* bare Mo(110) surface, C atom (bonded to H and 2 C, and to 2 Mo of the surface; one of 4 alike) of intact adsorbed Ru(EtCp)2, coverage 0.89 per nm²: RPBE ΔSCF on r²SCAN+rVV10 geometries (remark: its lab check passed, but had no case like this; partly dissociated, with a bond stretched by over 18%) core-level C 1s binding energy (from the Fermi level, calibrated to one measured line) 284.33 eV